formula  symmetry  theory  result
PtThAs  P3m1  r2SCAN  imaginary part of the dielectric constant due to interband transitions at 0.5 eV 0.29; imaginary part of the dielectric constant due to interband transitions at 0.75 eV 2.6; imaginary part of the dielectric constant due to interband transitions at 1 eV 4.5; imaginary part of the dielectric constant due to interband transitions at 1.25 eV 10; imaginary part of the dielectric constant due to interband transitions at 1.5 eV 15; imaginary part of the dielectric constant due to interband transitions at 2 eV 19
RuSb  Pnma  r2SCAN  imaginary part of the dielectric constant due to interband transitions at 3 eV 13; imaginary part of the dielectric constant due to interband transitions at 5 eV 15
Sn2Ni4CaSr  P-6m2  r2SCAN  imaginary part of the dielectric constant due to interband transitions at 0.5 eV 6.6; imaginary part of the dielectric constant due to interband transitions at 0.75 eV 4.2; imaginary part of the dielectric constant due to interband transitions at 1 eV 6.2; imaginary part of the dielectric constant due to interband transitions at 1.25 eV 16; imaginary part of the dielectric constant due to interband transitions at 1.5 eV 12; imaginary part of the dielectric constant due to interband transitions at 2 eV 9.4
Ru4ZrSc3  R-3m  r2SCAN  imaginary part of the dielectric constant due to interband transitions at 3 eV 14; imaginary part of the dielectric constant due to interband transitions at 5 eV 11
InPd8Sb2  C2/m  r2SCAN  imaginary part of the dielectric constant due to interband transitions at 3 eV 10; imaginary part of the dielectric constant due to interband transitions at 5 eV 6.0
2H-NbTe2  P6_3/mmc  r²SCAN+rVV10  imaginary part of the dielectric constant due to interband transitions at 0.5 eV 17; imaginary part of the dielectric constant due to interband transitions at 0.75 eV 12; imaginary part of the dielectric constant due to interband transitions at 1 eV 12; imaginary part of the dielectric constant due to interband transitions at 1.25 eV 10; imaginary part of the dielectric constant due to interband transitions at 1.5 eV 6.9; imaginary part of the dielectric constant due to interband transitions at 2 eV 9.1
PtRh2Co  P4/mmm  r2SCAN  imaginary part of the dielectric constant due to interband transitions at 0.5 eV 88; imaginary part of the dielectric constant due to interband transitions at 0.75 eV 81; imaginary part of the dielectric constant due to interband transitions at 1 eV 74; imaginary part of the dielectric constant due to interband transitions at 1.25 eV 56; imaginary part of the dielectric constant due to interband transitions at 1.5 eV 44; imaginary part of the dielectric constant due to interband transitions at 2 eV 29
Au4Cu2Ca3  C2/m  r2SCAN  imaginary part of the dielectric constant due to interband transitions at 3 eV 6.8; imaginary part of the dielectric constant due to interband transitions at 5 eV 4.4
Zn5Ag2  R-3m  r2SCAN  imaginary part of the dielectric constant due to interband transitions at 3 eV 12; imaginary part of the dielectric constant due to interband transitions at 5 eV 2.3
RhDyGe2  Immm  r2SCAN  imaginary part of the dielectric constant due to interband transitions at 3 eV 12; imaginary part of the dielectric constant due to interband transitions at 5 eV 10
Y4RhZn2Al  R-3m  r2SCAN  imaginary part of the dielectric constant due to interband transitions at 3 eV 15; imaginary part of the dielectric constant due to interband transitions at 5 eV 6.4
ordered Mg0.5Zn1.5Ir  Cmmm  r2SCAN  imaginary part of the dielectric constant due to interband transitions at 0.5 eV 9.8; imaginary part of the dielectric constant due to interband transitions at 0.75 eV 22; imaginary part of the dielectric constant due to interband transitions at 1 eV 21; imaginary part of the dielectric constant due to interband transitions at 1.25 eV 27; imaginary part of the dielectric constant due to interband transitions at 1.5 eV 21; imaginary part of the dielectric constant due to interband transitions at 2 eV 16
CuAgTl2Se4  I-4  r²SCAN+rVV10  imaginary part of the dielectric constant due to interband transitions at 0.5 eV 7.3; imaginary part of the dielectric constant due to interband transitions at 0.75 eV 8.2; imaginary part of the dielectric constant due to interband transitions at 1 eV 12; imaginary part of the dielectric constant due to interband transitions at 1.25 eV 16; imaginary part of the dielectric constant due to interband transitions at 1.5 eV 12; imaginary part of the dielectric constant due to interband transitions at 2 eV 8.0
Sn3Rh2NiSc3  P-62m  r2SCAN  imaginary part of the dielectric constant due to interband transitions at 0.5 eV 28; imaginary part of the dielectric constant due to interband transitions at 0.75 eV 8.0; imaginary part of the dielectric constant due to interband transitions at 1 eV 8.5; imaginary part of the dielectric constant due to interband transitions at 1.25 eV 30; imaginary part of the dielectric constant due to interband transitions at 1.5 eV 25; imaginary part of the dielectric constant due to interband transitions at 2 eV 21
PdCo2Ti3  P4/mmm  r2SCAN  imaginary part of the dielectric constant due to interband transitions at 0.5 eV 81; imaginary part of the dielectric constant due to interband transitions at 0.75 eV 71; imaginary part of the dielectric constant due to interband transitions at 1 eV 32; imaginary part of the dielectric constant due to interband transitions at 1.25 eV 19; imaginary part of the dielectric constant due to interband transitions at 1.5 eV 17; imaginary part of the dielectric constant due to interband transitions at 2 eV 15
Y4C  P-3m1  r2SCAN  imaginary part of the dielectric constant due to interband transitions at 3 eV 12; imaginary part of the dielectric constant due to interband transitions at 5 eV 5.2
Tc4LuGe2  Cmmm  r2SCAN  imaginary part of the dielectric constant due to interband transitions at 3 eV 33; imaginary part of the dielectric constant due to interband transitions at 5 eV 12
NaAgCl3  R-3c  r2SCAN  imaginary part of the dielectric constant due to interband transitions at 0.5 eV 10; imaginary part of the dielectric constant due to interband transitions at 0.75 eV 6.1; imaginary part of the dielectric constant due to interband transitions at 1 eV 2.8; imaginary part of the dielectric constant due to interband transitions at 1.25 eV 1.7; imaginary part of the dielectric constant due to interband transitions at 1.5 eV 1.5; imaginary part of the dielectric constant due to interband transitions at 2 eV 2.5
Ag2LaBa  Pmn2_1  r2SCAN  imaginary part of the dielectric constant due to interband transitions at 0.5 eV 61; imaginary part of the dielectric constant due to interband transitions at 0.75 eV 50; imaginary part of the dielectric constant due to interband transitions at 1 eV 39; imaginary part of the dielectric constant due to interband transitions at 1.25 eV 23; imaginary part of the dielectric constant due to interband transitions at 1.5 eV 15; imaginary part of the dielectric constant due to interband transitions at 2 eV 10
Au4PdIr3La8  R-3m  r2SCAN  imaginary part of the dielectric constant due to interband transitions at 0.5 eV 47; imaginary part of the dielectric constant due to interband transitions at 0.75 eV 19; imaginary part of the dielectric constant due to interband transitions at 1 eV 20; imaginary part of the dielectric constant due to interband transitions at 1.25 eV 28; imaginary part of the dielectric constant due to interband transitions at 1.5 eV 32; imaginary part of the dielectric constant due to interband transitions at 2 eV 12
Al4Ba  I4/mmm  r2SCAN  imaginary part of the dielectric constant due to interband transitions at 0.5 eV 23; imaginary part of the dielectric constant due to interband transitions at 0.75 eV 26; imaginary part of the dielectric constant due to interband transitions at 1 eV 23; imaginary part of the dielectric constant due to interband transitions at 1.25 eV 20; imaginary part of the dielectric constant due to interband transitions at 1.5 eV 24; imaginary part of the dielectric constant due to interband transitions at 2 eV 33
Zn4NiZr  Pmma  r2SCAN  imaginary part of the dielectric constant due to interband transitions at 3 eV 14; imaginary part of the dielectric constant due to interband transitions at 5 eV 9.1
InZnNiTi  F-43m  r2SCAN  imaginary part of the dielectric constant due to interband transitions at 3 eV 15; imaginary part of the dielectric constant due to interband transitions at 5 eV 11
Li9Ge4  Cmcm  r2SCAN  imaginary part of the dielectric constant due to interband transitions at 0.5 eV 29; imaginary part of the dielectric constant due to interband transitions at 0.75 eV 28; imaginary part of the dielectric constant due to interband transitions at 1 eV 14; imaginary part of the dielectric constant due to interband transitions at 1.25 eV 8.9; imaginary part of the dielectric constant due to interband transitions at 1.5 eV 11; imaginary part of the dielectric constant due to interband transitions at 2 eV 7.4